Compound	System	Method	Remark	Result
an extra V atom in amorphous Ti42Si8N50	relaxed from the largest voids, mean over sites	RPBE on r2SCAN geometries	the same calculation in r2SCAN missed its lab check; a learned potential made the glass; single hops understate the barrier to diffusion	lowest single-hop migration barrier 1.43 eV; transition-state solution energy for the easiest hop, relative to bulk vanadium 1.13 eV
V interstitial in a-Ru50Ti50	relaxation started from the biggest holes in the network, averaged over sites	RPBE on r2SCAN geometries	the same calculation in r2SCAN missed its lab check; a learned potential made the glass; other atoms move most in some hops; single hops understate the barrier to diffusion	lowest single-hop migration barrier 1.08 eV
Ga interstitial in a-Ru50Ti50	relaxation started from the biggest holes in the network, averaged over sites	PBEsol on r2SCAN geometries	the same calculation in r2SCAN missed its lab check; a learned potential made the glass; single hops understate the barrier to diffusion	lowest single-hop migration barrier 1.29 eV
Hf interstitial in a-Zr41Si11N48	relaxation started from the biggest holes in the network, averaged over sites	r²SCAN	this method missed its lab check; a learned potential made the glass; single hops understate the barrier to diffusion	lowest single-hop migration barrier 1.67 eV
Nb interstitial in a-ZrB2	relaxation started from the biggest holes in the network, averaged over sites	PBEsol on r2SCAN geometries	the same calculation in r2SCAN missed its lab check; a learned potential made the glass; single hops understate the barrier to diffusion	lowest single-hop migration barrier 1.96 eV; transition-state solution energy for the easiest hop, relative to bulk niobium 2.21 eV
Zr interstitial in a-Ru46W28N26	relaxation started from the biggest holes in the network, averaged over sites	r²SCAN	this method missed its lab check; a learned potential made the glass; other atoms move most in some hops; single hops understate the barrier to diffusion	lowest single-hop migration barrier 1.52 eV; transition-state solution energy for the easiest hop, relative to bulk zirconium -0.73 eV
an extra Ga atom in amorphous W39Si23N38	relaxed from the largest voids, mean over sites	PBEsol on r2SCAN geometries	the same calculation in r2SCAN missed its lab check; a learned potential made the glass; the glass settled further at some sites; single hops understate the barrier to diffusion	lowest single-hop migration barrier 1.37 eV; transition-state solution energy for the easiest hop, relative to bulk gallium 1.10 eV
Be interstitial in a-W39Si23N38	relaxation started from the biggest holes in the network, averaged over sites	r²SCAN	this method missed its lab check; a learned potential made the glass; the glass settled further at some sites; single hops understate the barrier to diffusion	lowest single-hop migration barrier 1.04 eV; transition-state solution energy for the easiest hop, relative to bulk beryllium 0.27 eV
Ti interstitial in a-Ni50Ta50	relaxation started from the biggest holes in the network, averaged over sites	RPBE on r2SCAN geometries	the same calculation in r2SCAN missed its lab check; a learned potential made the glass; single hops understate the barrier to diffusion	lowest single-hop migration barrier 1.41 eV
Sb interstitial in a-Ta75Si25	relaxation started from the biggest holes in the network, averaged over sites	r²SCAN	this method missed its lab check; a learned potential made the glass; other atoms move most in some hops; single hops understate the barrier to diffusion	lowest single-hop migration barrier 1.47 eV; transition-state solution energy for the easiest hop, relative to bulk antimony 3.53 eV
Re interstitial in a-Ta4N	relaxation started from the biggest holes in the network, averaged over sites	r²SCAN	this method missed its lab check; a learned potential made the glass; other atoms move most in some hops; single hops understate the barrier to diffusion	lowest single-hop migration barrier 2.15 eV; transition-state solution energy for the easiest hop, relative to bulk rhenium 1.97 eV
Mg interstitial in a-Zr41Si11N48	relaxation started from the biggest holes in the network, averaged over sites	RPBE on r2SCAN geometries	the same calculation in r2SCAN missed its lab check; a learned potential made the glass; other atoms move most in some hops; some hops don't start from their lowest state; the glass settled further at some sites; single hops understate the barrier to diffusion	lowest single-hop migration barrier 0.96 eV; transition-state solution energy for the easiest hop, relative to bulk magnesium 1.31 eV
Zr interstitial in a-Ni60Nb40	relaxation started from the biggest holes in the network, averaged over sites	PBEsol on r2SCAN geometries	the same calculation in r2SCAN missed its lab check; a learned potential made the glass; other atoms move most in some hops; single hops understate the barrier to diffusion	lowest single-hop migration barrier 1.56 eV
Li interstitial in a-TiB2	relaxation started from the biggest holes in the network, averaged over sites	r²SCAN	this method missed its lab check; a learned potential made the glass; the glass settled further at some sites; some hops end in hardly any well; single hops understate the barrier to diffusion	lowest single-hop migration barrier 2.01 eV; transition-state solution energy for the easiest hop, relative to bulk lithium 1.72 eV
an extra Zn atom in amorphous Ir45Ta55	relaxed from the largest voids, mean over sites	r²SCAN	this method missed its lab check; a learned potential made the glass; other atoms move most in some hops; single hops understate the barrier to diffusion	lowest single-hop migration barrier 1.37 eV
Sb interstitial in a-Ti37Al27C36	relaxation started from the biggest holes in the network, averaged over sites	PBEsol on r2SCAN geometries	the same calculation in r2SCAN missed its lab check; a learned potential made the glass; other atoms move most in some hops; single hops understate the barrier to diffusion	lowest single-hop migration barrier 1.80 eV
an extra Li atom in amorphous Ti35Al15N50	relaxed from the largest voids, mean over sites	PBEsol on r2SCAN geometries	the same calculation in r2SCAN missed its lab check; a learned potential made the glass; single hops understate the barrier to diffusion	lowest single-hop migration barrier 1.07 eV; transition-state solution energy for the easiest hop, relative to bulk lithium 0.30 eV